Simulation summary

According to CCSD(T)//ωB97X-D3(BJ), the electron-attachment-induced fragmentation of vapor-phase ZnCl(NC<sub>4</sub>H<sub>8</sub>) into Zn(NC<sub>4</sub>H<sub>8</sub>)⁻ and neutral Cl (ligand: pyrrolidino) (remark: not checked against measurements) has a thermochemical threshold energy at 0 K of 3.20 eV.

According to ωB97M-V/C-PCM//B3LYP-D4, the aqueous cleavage of the Si-N bond of Si(OH)3-NHSiH3 (a cluster model of silicon nitride) by OH⁻ (2 further explicit waters, etchant at 1 mol/L, associative path) (remark: this method missed its lab check; the change with temperature is unreliable; ωB97M-V's Si-N barriers are far below those from measured etch rates) has a log10 of the Eyring rate per bond in s⁻¹ (80 °C, 1 mol/L of etchant) of 4.7.

According to r²SCAN+rVV10, HF-covered rutile SnO<sub>2</sub>(110) (4.7 HF/nm², initially bare) (surface unit cell of 1.29 nm²) (remark: from a provisional projection; sensitive to the slab's thickness) has a mean ICOHP of the intact back bonds to Sn before the modification (surface O bonded to 1 H of the added atoms) of -6.07 eV and a mean ICOHP of the intact back bonds to Sn after the modification (surface O bonded to 1 H of the added atoms) of -4.26 eV.

According to r²SCAN on r²SCAN+rVV10 geometries, one NH3 molecule in a-As<sub>2</sub>Se<sub>3</sub> (closest guest–host pair N···As at 2.48 Å, in one cell's bottleneck centred 2.09 Å from the nearest atom of the glass without the guest) (remark: not checked against measurements; a learned potential made the glass; a lower path may be missing) has a barrier to permeation (highest point of the easiest path through the glass, relative to the free gas) of 0.37 eV.

At the LAK on r²SCAN geometries level, a Zn atom (bonded to 4 O at 1.89 to 2.01 Å) (the lower in coupling of 2 such) in amorphous GaZnO_x (Ga/Zn = 5/1) (quenched, defect-free, sample ID 5) (remark: such values missed their lab check; a learned potential made the glass) shows a quadrupole coupling C_Q of ⁶⁷Zn of -24.8 MHz.

At the DFT-r2SCAN level, a pair made of an interstitial O atom and a C self-interstitial in 4H-silicon carbide (No. 186) (4H polytype, charge -1, Cs symmetry, local vibrational mode: the 2nd highest of 5 found about its light atoms) shows a harmonic wavenumber of 1067 cm-1, a harmonic wavenumber (¹³C in place of ¹²C at the defect's C) of 1059 cm-1, a harmonic wavenumber (¹⁸O in place of ¹⁶O at the defect's O) of 1066 cm-1 and a harmonic wavenumber (¹³C in place of ¹²C at a C 1.41 Å from the defect's C) of 1041 cm-1.

According to rev-vdW-DF2, subsurface interstitial F under the Si-terminated TaSi2(10-12) surface (the most weakly bound atom of an adsorbed layer of 4.9 F atoms/nm² (5 per cell), with the others left on the surface, most stable site up to 2.15 Å deep) (remark: this method missed its lab check on pure metals; a host atom moved far off its site) has an energy relative to F on the surface of 3.32 eV.

At the LAK on r²SCAN geometries level, an In atom (bonded to 6 O; to 5 O without the defect; 2.45 Å from the defect) at interstitial H (charge +1; as a hydroxyl; nearest metals Ga at 2.3 Å, Ga at 2.4 Å, In at 2.5 Å, Ga at 3.0 Å and In at 3.0 Å) in amorphous InGaO_x (In/Ga = 1/2) (remark: such values missed their lab check, which had only other elements; a learned potential made the glass) shows a quadrupole coupling C_Q of ¹¹⁵In of -205 MHz.

According to r²SCAN+rVV10, a Cl atom (bonded to Al; one of 2 alike) of intact adsorbed AlMeCl2 on SiO<sub>2</sub>(101) (α-cristobalite, OSiMe3: 2.4 nm⁻², OH: 2.4 nm⁻²) (surface coverage 0.61 nm⁻²) (remark: one of several forms of this termination) has a bond length Cl-Al of 2.13 Å and a height above the adsorbate-free surface's top heavy atom of -2.3 Å.

According to ωB97M-V/SMD//B3LYP-D4 with no outer waters, [Ta(C<sub>6</sub>H<sub>5</sub>O)(OH)<sub>5</sub>]⁻(aq) (octahedral, singlet, ligand bound by 1 phenolic O; ligand, in any protonation state: phenolate) has an intrinsic atomic orbital charge on Ta of 1.97 e, an intrinsic atomic orbital charge on the phenolate ligand of -0.52 e, a mean intrinsic atomic orbital charge per hydroxide ligand of -0.49 e and an intrinsic atomic orbital charge on the most positive H of 0.401 e.

At the PBEsol on rescaled r²SCAN geometries level, Br trapped at a vacancy of Rh in RhSi (Pnma) (Br next to 6 Si and 1 Rh, including the vacancy's formation, Br taken from Br2 gas, removed Rh referred to the pure element) (remark: not checked against measurements) shows a solution energy (without zero-point energy) of 4.79 eV and a solution energy (with zero-point energy from r2SCAN) of 4.82 eV.

At the DFT-HSE06 level, an interstitial Ru atom in cubic scandium oxide (remark: a lower state may be missing; less sure for a partly filled d or f shell; the carriers may be the host's own; a charge may not be stable; the host's gap may be too narrow; this method missed its lab check) shows a transition level above valence band (+4/+3) of 0.53 eV and a transition level below conduction band (+4/+3) of 5.18 eV.

At the PBEsol on r²SCAN geometries level, dissolved Ca in titanium carbide (TiC) (No. 225) (chemical potentials bounded by the elemental phases or spontaneous vacancy formation, competing compounds not considered) (remark: the same calculation in r2SCAN missed its lab check; this route is in doubt) shows an equilibrium activation energy of diffusion by Ti vacancies, from its most stable site (Ti-rich) of 7.42 eV and an equilibrium activation energy of diffusion by Ti vacancies, from its most stable site (C-rich) of 6.75 eV.

According to HSE06 on r²SCAN geometries, a Ga atom (with a share of the trapped electrons; neighbours O at 1.86, 1.87 and 1.95 Å; nearest metal In at 2.58 Å; 2.98 Å from the defect) at interstitial H (charge -1; as a hydroxyl; nearest metals Zn at 2.5 Å, Ga at 2.5 Å, Zn at 2.6 Å, Ga at 2.7 Å and Zn at 2.8 Å) in amorphous mixed oxide of indium, gallium and zinc in the atomic proportions 1:1:2 (remark: such values missed their lab check; a learned potential made the glass; metals trap two of the electrons, and in HSE06 such forms are almost never as stable as charge +1; includes a lasting rearrangement of the glass) has a quadrupole coupling C_Q of ⁷¹Ga of 19.7 MHz and a field-gradient asymmetry η of 0.57.

At the DFT-HSE06 level, an Al vacancy near the interface of SiO<sub>2</sub> deposited on the polar faces of Al<sub>0.25</sub>Ga<sub>0.75</sub>N (IF 1, metal-face (0001) Al<sub>0.25</sub>Ga<sub>0.75</sub>N against SiO<sub>2</sub>, depth 5.9 Å in Al<sub>0.25</sub>Ga<sub>0.75</sub>N, NN: 4 N) (remark: one site in one model; the defect moves or rebonds away from this site; not converged with the cell's size; a broken-symmetry spin state; this method missed its lab check) shows an effective correlation energy U (charge +1) of -0.68 eV.

According to DFT-r2SCAN, an O atom (bonded to 4 In; to 3 In without the defect; 2.19 Å from the defect) at interstitial H (charge -1; as a hydroxyl; nearest metals In at 2.4 Å, In at 2.6 Å, In at 2.6 Å, In at 2.9 Å and In at 2.9 Å) in amorphous In<sub>2</sub>O<sub>3</sub> (remark: not checked against measurements; a learned potential made the glass; it may ionize in a larger cell; metals trap two of the electrons, and in HSE06 such forms are almost never as stable as charge +1; includes a lasting rearrangement of the glass; without the cell's charged background, about 0.2 eV higher per unit of positive charge; with the core hole its sign may differ) has an initial-state O 1s binding-energy shift (relative to its element's mean in the defect-free film) of -0.22 eV and an initial-state O 1s binding-energy shift (relative to the same atom without the defect) of -0.19 eV.

According to PBEsol on HSE06 geometries, a pair made of an interstitial H atom and Si-site Al in hafnon (hafnium silicate) (charge -1, spin 1/2, about C1 symmetry, nucleus: O with 1 Al at 1.74 Å and 2 Hf at 2.04 to 2.15 Å, 2.13 Å from the atom with the most spin) (remark: this charge is never the stable one) has an isotropic ¹⁷O hyperfine coupling a of -36.5 MHz, an axial ¹⁷O hyperfine coupling b (A∥ = a + 2b) of -9.61 MHz, a quadrupole coupling eQVzz/h of ¹⁷O of 1.21 MHz and a net spin on the atom (in its Voronoi cell) of 0.058 electrons.

According to DFT-r2SCAN, As on Al's site at the Al core of the 30° Shockley partial in aluminum arsenide (AlAs) (No. 216) (Burgers vector 1/6⟨112⟩, line along ⟨110⟩, glide plane (111), core structure: glide set, with its core atoms paired along the line, one defect per 16.1 Å of line) has a distance from As to its nearest atom (in the bulk, charge +1) of 2.55 Å, a Löwdin charge of As (in the bulk, charge +1) of 0.25 e and a Hirshfeld moment of As (in the bulk, charge +1) of 0.07 μB.

At the r²SCAN ΔSCF on HSE06 geometries level, an O atom (bonded to 3 Al at 1.79 to 1.87 Å; 2.1 Å from the defect's centre; 2.0 Å into the amorphous Al2O3 from the interface) at an O vacancy with added 2 H (charge +2; 1.2 Å into the amorphous Al2O3 from the interface) in a stack of Al<sub>2</sub>O<sub>3</sub> on InGaZn<sub>4</sub>O<sub>7</sub> (both amorphous) (remark: atoms' shifts narrowly missed their lab check; one small model of the interface; includes a wider rearrangement of the stack) shows a core-level O 1s binding-energy shift (relative to the mean line inside the amorphous Al2O3 without the defect) of 0.36 eV.

According to r²SCAN on HSE06 geometries, a pair made of Hf-site Nb and Hf-site In in monoclinic hafnium oxide (No. 14) (charge -1, spin 1/2, about C1 symmetry, nucleus: Nb with 7 O at 1.94 to 2.27 Å, part of the defect and with the most spin) has a net spin on the atom (in its Voronoi cell) of 0.748 electrons.

According to PBEsol ΔSCF on r²SCAN+rVV10 geometries, a Ti atom (bonded to 4 I, and to 3 O of the surface) of intact adsorbed TiI4 on clean (0001) face of Al<sub>2</sub>O<sub>3</sub> in the alpha phase (surface coverage 0.73 nm⁻²) (remark: its lab check passed, but had no case like this; partly dissociated, with a bond stretched by over 18%; its calibration, in a metal, may not carry over; at best metastable, as a reacted form is lower; less sure, as electrons probably drifted into a level that the hole pulls down; less sure for a transition metal in a compound) has a core-level Ti 2p3/2 binding energy (from the vacuum level of the adsorbate-free surface, calibrated to one measured line) of 462.09 eV.

At the DFT-r2SCAN level, an O atom (bonded to 4 Zn; 3.76 Å from the defect) at an O vacancy holding one H (charge +1; as H on metal; the missing O was bonded to 1 Ga and 2 Zn; nearest metals Ga at 1.8 Å, Zn at 1.9 Å, Zn at 2.4 Å, Zn at 3.3 Å and Zn at 3.4 Å) in amorphous GaZnO_x (Ga/Zn = 1/2) (remark: such values missed their lab check; a learned potential made the glass) shows a quadrupole coupling C_Q of ¹⁷O of 4.24 MHz and a field-gradient asymmetry η of 0.57.

At the DFT-r2SCAN level, an N dangling bond (backed by two Si) with Se in place of the N near the interface of SiO2 on Si3N4 (within non-crystalline Si<sub>3</sub>N<sub>4</sub>, 4.4 Å from interface no. 1) (remark: one site in one model; the glass itself may hold the carrier; the same calculation in HSE06 missed its lab check) shows a transition level above valence band of amorphous Si3N4 (+1/0) of 0.21 eV.

At the harmonic transition-state theory on r²SCAN+rVV10//rev-vdW-DF2 level, the reaction Ru(acac)3* + H* → Ru(acac)2* + Hacac* on Al-terminated RuAl(100) precovered with 11.2 H per nm² (1.61 nm² cell, Hacac: acetylacetone (enol), acac: acetylacetonate) (remark: the same calculation in rev-vdW-DF2 missed its lab check on clean surfaces' barriers; the barrier may be far too high, as the path may not begin at the reactant's lowest pose; a lower path, on which other bonds change too, may exist; only an estimate, as no saddle converged; may be too fast, as any rise to the separated fragments isn't counted) shows a log10 of the forward rate constant in s⁻¹ (200 °C, per site at unit coverages) of -13.1, a log10 of the forward rate constant in s⁻¹ (300 °C, per site at unit coverages) of -8.5 and a log10 of the forward rate constant in s⁻¹ (400 °C, per site at unit coverages) of -5.3.